DFT results

compound  symmetry  system  functional  remark  result
Zn9Ni3Sm  C2/m, no. 12  -  r²SCAN  -  shear modulus 50 GPa; E 130 GPa
PdSrBa2  Pnma, no. 62  -  r²SCAN  the magnetic order is undecided  largest atomic magnetic moment 0.02 μ_B; saturation magnetic polarisation Js 0.01 T; magnitude of the spin polarisation of the Fermi-level density of states 5 %
NbNpO4  C2/c, no. 15  -  r²SCAN  -  largest atomic magnetic moment 3.38 μ_B; saturation magnetic polarisation Js 0.00 T; magnetic energy difference ΔE = E_other − EFM (lowest-energy other order) -5 meV per magnetic atom
TaLi5O5  C2/m, no. 12  -  r2SCAN, without spin-orbit coupling, at 300 K  -  electron density-of-states effective mass 2.11 m_0; m*_DOS,h 6.50 m_0
ZnSr2P2  Cmc21, no. 36  -  r2SCAN+rVV10  -  net magnetic moment μ 0.00 μB/atom
NaCl-type thulium nitride  -  -  r²SCAN  4f moments left out  net magnetic moment μ 0.00 μB/atom
Cu2CaO3  Pmmn, no. 59  -  r²SCAN  -  compression modulus 74 GPa
Ni20B8Cl  P-1  no spin  r²SCAN  -  V/N 9.7 A^3/atom
Mn3(PO4)2  P21/c  -  r2SCAN+U  -  free energy of adsorption ΔG_ads of OH 1.00 eV; overpotential for water oxidation to O₂ 0.38 V; free energy change from *OH to *O 1.20 eV; absolute deviation of ΔG_O − ΔG_OH from 1.6 eV 0.40 eV
orthorhombic CaZrO3  Pnma  -  r2SCAN+U  -  computed minimum direct band gap 4.58 eV
Ga2PdTb  Cmcm, no. 63  -  r²SCAN  -  crystal density 9.16 g/cm3; energy above the lowest-energy combination of other phases -19 meV/atom; density of states at the Fermi energy 0.40 per eV per atom
ZnC4N2H14Br4  P21/c, no. 14  -  r2SCAN+D4  -  net magnetic moment μ 0.00 μB/atom
Sm2Fe4Co13  C2/m  -  r²SCAN  4f moments left out  net magnetic moment μ 1.69 μB/atom
Ir2Mn  Cm, no. 8  -  r²SCAN  -  compression modulus 252 GPa
RuRh16Pt7  Cm  -  r²SCAN  -  E_form -0.02 eV/atom
NbCu2KS4  Ama2, no. 40  -  r²SCAN  -  energy gain on self-trapping of an excess electron 0.07 eV; separation between the self-trapped electron level and the bottom of the conduction band 0.34 eV
CuZn2AlS4  I-4  -  r²SCAN  -  E_form -0.97 eV/atom
PtLi2O2  Immm, no. 71  -  RPA on RPBE's orbitals, for r2SCAN's lowest face  -  RPA surface energy 0.71 J/m²
Ga6PdLa  P4/mmm, no. 123  (102) slab  RPBE  on (102), nearest to Ga and Pd  RPBE energy of CH4 fragments coadsorbed on neighboring sites 0.96 eV
Ag2InAlSe4  I-4  -  QSGW  -  minimum vertical gap Eg,dir in qsGW 2.31 eV
CuCrAs2Se6  C2  -  HSE06  -  computed minimum direct band gap 1.26 eV
Ag3Ge5P6  I-43m, no. 217  Pd on the Ag site (Pd_Ag)  a hydrogen-like model (on r2SCAN+rVV10's band mass)  a hydrogen-like estimate  min(ET − EV, EC − ET) for the deepest defect level 0.03 eV; dopant acceptor ionization energy EA − EV 0.03 eV
BiZnBaAs  I4/mmm, no. 139  -  r2SCAN+rVV10  -  shear modulus 29 GPa; E 72 GPa
C6ON4  P21/c  -  HSE06  -  computed minimum direct band gap 5.80 eV